Computed values

1. CaMnHf2Se6 in R-3m, #166: r2SCAN meta-GGA (remark: the magnetic order is undecided) largest site-resolved magnetic moment 3.53 μB, magnetisation μ_0M 0.00 T, Fermi-level spin polarization magnitude 0.00 %, energy advantage of parallel spin alignment over the best alternative arrangement -1 meV per magnetic atom
2. Cs3FeI3Br2F in P1, #1: r2SCAN+U (remark: the magnetic order is undecided) largest site-resolved magnetic moment 3.25 μB, magnetisation μ_0M 0.10 T, energy advantage of parallel spin alignment over the best alternative arrangement 0.0 meV per magnetic atom
3. ZrCoPd2 in P42/mmc, #131: r2SCAN meta-GGA largest site-resolved magnetic moment 1.85 μB, magnetisation μ_0M 0.31 T, Fermi-level spin polarization magnitude 43 %, energy advantage of parallel spin alignment over the best alternative arrangement 10 meV per magnetic atom
4. Sc4V2O9 in P-3c1, #165: HSE06 hybrid DFT (remark: the magnetic order is undecided) largest site-resolved magnetic moment 1.53 μB, magnetisation μ_0M 0.00 T, energy advantage of parallel spin alignment over the best alternative arrangement -6 meV per magnetic atom
5. RbFeSiO4 in C2, #5: r2SCAN meta-GGA largest site-resolved magnetic moment 3.49 μB, magnetisation μ_0M 0.00 T, energy advantage of parallel spin alignment over the best alternative arrangement -419 meV per magnetic atom
6. SrLa2CuO5 in C2/m, #12: r2SCAN meta-GGA largest site-resolved magnetic moment 0.45 μB, magnetisation μ_0M 0.00 T, energy advantage of parallel spin alignment over the best alternative arrangement -76 meV per magnetic atom
7. MgNiFeRuO6 in R3, #146: r2SCAN meta-GGA largest site-resolved magnetic moment 3.83 μB, magnetisation μ_0M 0.69 T, energy advantage of parallel spin alignment over the best alternative arrangement -146 meV per magnetic atom
8. BaSnRuO5 in R3m, #160: r2SCAN meta-GGA largest site-resolved magnetic moment 1.48 μB, magnetisation μ_0M 0.00 T, Fermi-level spin polarization magnitude 0.00 %, energy advantage of parallel spin alignment over the best alternative arrangement -5 meV per magnetic atom